crystal	space group	system	functional	IP [eV]
barium tellurate (BaTeO4)	P21/c, No. 14	(0 0 1)-oriented surface, 20.3 Å thick film	LAK	5.6